rev-vdW-DF2 gives the reaction Ti(N(CH3)2)2(NH3)* → Ti(N(CH3)2)2* + NH3* on N/Ti-terminated TiN(100) (remark: this method missed its lab check) an activation barrier from the adsorbed reactant of 0.54 eV.

RPBE//rev-vdW-DF2 predicts that the splitting of adsorbed SiH3N(C(CH3)(NCH3))(CH3) into surface-bound SiH3 and N,N'-dimethylacetamidinate fragments on the NiSi2(111) face terminated by silicon (Me-amd: N,N'-dimethylacetamidinate) (remark: it probably has a faster way to split; the reactant is unbound in this method, so this means little) has an activation barrier from the adsorbed reactant of 0.41 eV.

RPBE//rev-vdW-DF2 predicts that the reaction SiI3* → SiI2* + I* on Si-terminated C49-TiSi2(021) (axes a < c < b) (remark: the surface itself rearranges; an adsorbate has partly split; DFT didn't follow the whole path; the saddle is mainly another motion than the bond's breaking) has an activation barrier from the adsorbed reactant of 0.06 eV.

r2SCAN+rVV10//rev-vdW-DF2 predicts that the reaction Mo(HF)N* → MoN* + HF* on Mo/N-terminated β-Mo2N(001) (remark: the same calculation in rev-vdW-DF2 missed its lab check) has an activation barrier from the adsorbed reactant of 0.34 eV.

rev-vdW-DF2 predicts that the reaction Al(CH3CH(CH2)CH3)(CH3CH(CH3)O)* → Al(CH3CH(CH3)O)* + CH3CH(CH2)CH3* on Al-terminated γ-TiAl(110) (remark: this method missed its lab check) has an activation barrier from the adsorbed reactant of 0.98 eV.

rev-vdW-DF2 predicts that the bond scission of adsorbed CH3CCH that gives CH3CC* and H* on molybdenum (110) (remark: this method missed its lab check) has an activation barrier from the adsorbed reactant of 1.07 eV and an energy of the transition state relative to the gas-phase reactant of -2.96 eV.

RPBE//rev-vdW-DF2 gives the formation of SiH* and hfac* from SiHOC(CF3)(CHC(CF3)(O))* on the (211) facet of Ir (hfac: hexafluoroacetylacetonate) an activation barrier from the adsorbed reactant of 0.47 eV.

r2SCAN+rVV10//rev-vdW-DF2 predicts that the surface reaction CH3NH2_ads → CH3_ads + NH2_ads on RuAl(100), Al termination (remark: the same calculation in rev-vdW-DF2 missed its lab check; the program warned about an electronic state) has an activation barrier from the adsorbed reactant of 1.93 eV.